First-principles data

Within HSE06 hybrid DFT, Hf-site La in monoclinic HfO2 (P2_1/c) (charge +2, spin 3/2, about C1 symmetry, nucleus: O with 1 O at 2.09 Å and 4 Hf at 2.20 to 2.45 Å, 8.04 Å from the atom with the most spin) (remark: a lower, rearranged state exists) is found to have a smallest-magnitude principal value of the ¹⁷O hyperfine tensor of -0.18 MHz, an oxygen-17 hyperfine interaction tensor eigenvalue with the middle absolute value of -0.49 MHz, a largest-magnitude principal value of the ¹⁷O hyperfine tensor of -74.3 MHz and a core spin-polarisation contribution to A_iso(¹⁷O) of 21.1 MHz. A complex of Zr-site La and O-site N in monoclinic ZrO2 (charge +1, spin 1/2, on the O site with 3 Zr at a mean 2.09 Å, about C1 symmetry, nucleus: O with 1 N at 1.38 Å and 3 Zr at 2.29 to 2.33 Å, 1.38 Å from the atom with the most spin) was studied in HSE06 hybrid DFT, where its smallest-magnitude principal value of the ¹⁷O hyperfine tensor equals 8.32 MHz, its oxygen-17 hyperfine interaction tensor eigenvalue with the middle absolute value equals 12.1 MHz, its largest-magnitude principal value of the ¹⁷O hyperfine tensor equals -60.6 MHz and its core spin-polarisation contribution to A_iso(¹⁷O) equals 17.6 MHz. A complex of Al-site Hf and an O-site vacancy in sapphire (Al2O3) (charge -1, spin 1, about C1 symmetry, nucleus: O with 4 Al at 1.82 to 2.07 Å, 3.05 Å from the atom with the most spin) was studied in HSE06 hybrid DFT (remark: the ground state is unsure), where its smallest-magnitude principal value of the ¹⁷O hyperfine tensor equals -35.1 MHz, its oxygen-17 hyperfine interaction tensor eigenvalue with the middle absolute value equals -35.9 MHz, its largest-magnitude principal value of the ¹⁷O hyperfine tensor equals -46.2 MHz and its core spin-polarisation contribution to A_iso(¹⁷O) equals 2.29 MHz.